At the the study of doping limits (r²SCAN, against HSE06's band edges) level, ScGaO3 (space group #185) shows a n-type doping limit below the conduction-band bottom of 0.21 eV and a p-type doping limit above the valence-band top of 1.31 eV.